Computed values

Within DFT-r2SCAN, Al4IrLaSi2 (P4/mmm) is found to have a smallest silicon–silicon separation d_min of 2.31 Å, a distance between the nearest iridium and aluminum atoms of 2.51 Å and a distance between the nearest lanthanum and silicon atoms of 3.23 Å.